First-principles data

Crystal & Symmetry & Case & Method & Remark & Result \\
\hline
CaFeO2 & C2/m & - & LDA & - & magnetic moment per atom 0.73 Bohr magnetons per atom \\
cubic antiperovskite Sr$_3$GeO & - & fixed Sr$_3$SnO cell & HISS+SOC & - & computed lowest direct bandgap 0.450 eV \\
hexagonal TiTaGe & P$\bar{6}$2m & fixed ZrTiGe cell & HSE06 & - & computed electronic band gap 0.00 eV \\
triclinic SeTe$_2$ & P1 & - & HSE06+D3 & doubtful: the cells may differ in a second way, such as a distortion that only some of them made, so their differences needn't come from the stated change & computed electronic band gap 1.16 eV \\